Mg3NiO4 [No. 221], start: r²SCAN by spin-polarised G0W0 from r2SCAN (with r2SCAN+U's spin-orbit coupling added) => Eg (r²SCAN+G₀W₀+SOC) 4.48 eV, exchange splitting of the conduction band edge from G0W0 on top of r2SCAN including spin-orbit coupling 0.00 eV, spin-orbit-corrected offset of the lowest empty d level above EC in single-shot GW starting from r2SCAN 0.00 eV
ZnMnCr4S8 [No. 216], start: r²SCAN by spin-polarised G0W0 from r2SCAN (with r2SCAN+U's spin-orbit coupling added) => Eg (r²SCAN+G₀W₀+SOC) 1.80 eV, exchange splitting of the conduction band edge from G0W0 on top of r2SCAN including spin-orbit coupling 0.36 eV, spin-orbit-corrected offset of the lowest empty d level above EC in single-shot GW starting from r2SCAN 0.00 eV
ZnMnFe4O8 [No. 216], start: r²SCAN by spin-polarised G0W0 from r2SCAN (with r2SCAN+U's spin-orbit coupling added) => Eg (r²SCAN+G₀W₀+SOC) 1.69 eV, exchange splitting of the conduction band edge from G0W0 on top of r2SCAN including spin-orbit coupling 1.79 eV, spin-orbit-corrected offset of the lowest empty d level above EC in single-shot GW starting from r2SCAN 0.00 eV
CuMnVO4 [No. 63], start: r²SCAN by spin-polarised G0W0 from r2SCAN (with r2SCAN+U's spin-orbit coupling added) => Eg (r²SCAN+G₀W₀+SOC) 2.13 eV, exchange splitting of the conduction band edge from G0W0 on top of r2SCAN including spin-orbit coupling 0.00 eV, spin-orbit-corrected offset of the lowest empty d level above EC in single-shot GW starting from r2SCAN 0.00 eV
LiCrGe2O6 [No. 15], start: r²SCAN by spin-polarised G0W0 from r2SCAN (with r2SCAN+U's spin-orbit coupling added) => Eg (r²SCAN+G₀W₀+SOC) 4.34 eV, exchange splitting of the conduction band edge from G0W0 on top of r2SCAN including spin-orbit coupling 0.20 eV, spin-orbit-corrected offset of the lowest empty d level above EC in single-shot GW starting from r2SCAN 0.00 eV
NaCaMnO4 [Cmcm], start: r²SCAN by spin-polarised G0W0 from r2SCAN (with PBEsol+U's spin-orbit coupling added) => Eg (r²SCAN+G₀W₀+SOC) 3.72 eV, exchange splitting of the conduction band edge from G0W0 on top of r2SCAN including spin-orbit coupling 0.00 eV, spin-orbit-corrected offset of the lowest empty d level above EC in single-shot GW starting from r2SCAN 0.00 eV
manganese thiogallate [No. 82], start: r²SCAN by spin-polarised G0W0 from r2SCAN (with r2SCAN+U's spin-orbit coupling added) => Eg (r²SCAN+G₀W₀+SOC) 3.98 eV, exchange splitting of the conduction band edge from G0W0 on top of r2SCAN including spin-orbit coupling 0.00 eV, spin-orbit-corrected offset of the lowest empty d level above EC in single-shot GW starting from r2SCAN 0.14 eV
CrVO4-type vanadium(III) phosphate [No. 63], start: r²SCAN by spin-polarised G0W0 from r2SCAN (with PBEsol+U's spin-orbit coupling added) => Eg (r²SCAN+G₀W₀+SOC) 2.76 eV, exchange splitting of the conduction band edge from G0W0 on top of r2SCAN including spin-orbit coupling 0.00 eV, spin-orbit-corrected offset of the lowest empty d level above EC in single-shot GW starting from r2SCAN 0.00 eV